Simulation summary

## GaH(C2H5)2 + H2 → GaH2(C2H5) + C2H6 (gas-phase protonolysis)
ωB97X-D3(BJ) results
d(Ga–H) of the new bond in the first product: 1.57 Å
Mayer bond order of the first product's new gallium–hydrogen bond: 0.95
net atomic charge of Ga in the first product by Hirshfeld partitioning: 0.42 e
length of the newly formed H–C bond in the second product: 1.10 Å
H–C Mayer bond order in the second product (new bond): 0.98